Computed values

| Crystal | Symmetry | Functional | Bulk modulus B [GPa] |
|---|---|---|---|
| orthorhombic ScCuOS | #25 | MACE-MPA-0 (machine-learned potential) | 93 |